First-principles data

At the r2SCAN meta-GGA level, a Ga atom (bonded to 4 O; 2.89 Å from the defect) at an O vacancy holding two H (charge +2; as one H on metal and a hydroxyl; the missing O was bonded to 2 In, 1 Ga and 1 Zn; nearest metals In at 2.0 Å, Zn at 2.1 Å, Ga at 2.3 Å, In at 2.8 Å and Zn at 3.2 Å) in amorphous InGaZnO4 (remark: such values missed their lab check; a learned potential made the glass) shows a ⁷¹Ga quadrupole coupling constant (C_Q) of -13.8 MHz and an electric field gradient asymmetry parameter of 0.33.